According to r²SCAN, a Ga atom (bonded to 4 O; 3.93 Å from the defect) at an O vacancy holding two H (charge 0; as two H on metals; the missing O was bonded to 1 In, 1 Ga and 1 Zn; nearest metals Ga at 2.0 Å, Zn at 2.2 Å, In at 2.2 Å, Ga at 3.0 Å and Zn at 3.7 Å) in amorphous InGaZnO4 of low density (4.75 g/cm³) (remark: such values missed their lab check; a learned potential made the glass) has a quadrupole coupling C_Q of ⁷¹Ga of 27.4 MHz and a field-gradient asymmetry η of 0.32.